formula	space group	functional	remark	result
monoclinic C₁₀H₈CdN₂O₂S₂	P2₁/c	r²SCAN+rVV10	-	volume 10.5 Å³/atom
monoclinic Nb₄P₂S₂₁	C2	r²SCAN+rVV10 shifted to the HSE06 gap	-	calculated onset above band gap 0.36 eV; onset of direct absorption at 10 per μm 3.35 eV; direct absorption at 589 nm 0.00 per μm; efficiency of an ideal solar cell 0.5 μm thick by direct absorption 11.5 %
AlGeSe	R-3m	hybrid DFT (HSE06)	-	calculated band gap 1.38 eV
monoclinic Rb₂Nd₂HfS₆	C2/m	hybrid DFT (HSE06)	4f levels left out	calculated band gap 2.97 eV
monoclinic Sr₂GaSbAs	P2₁/m	r²SCAN+rVV10	-	band centre from the Fermi level (filled shells, Sb 5p) -2.71 eV; electrons per atom (filled shells, As 4s) 1.7; band centre from the Fermi level (filled shells, As 4s) -10.65 eV; electrons per atom (filled shells, As 4p) 4.5; band centre from the Fermi level (filled shells, As 4p) -2.34 eV
triclinic Co(VO)₂(PO₄)₂·4H₂O	P1̄	r²SCAN+U	-	mean Bader basin volume (Co) 9.1 Å³; mean Bader basin volume (V) 8.1 Å³; mean Bader basin volume (H) 1.7 Å³; mean Bader basin volume (P) 2.7 Å³; mean Bader basin volume (O) 15.4 Å³
YMgNi2Ge2	P-3m1	DFT (r2SCAN)	-	field gradient Vzz (Y) -1.96 ×10²¹ V/m²; field gradient's asymmetry (Y) 0.00; field gradient Vzz (Mg) 0.68 ×10²¹ V/m²; field gradient's asymmetry (Mg) 0.00; quadrupole coupling size (Mg) 3.26 MHz; highest NQR line (Mg) 0.977 MHz
Y3CSb	Cmmm	DFT (r2SCAN)	-	mean Bader charge (Y) 1.46 e; mean Bader charge (C) -2.38 e; mean Bader charge (Sb) -2.00 e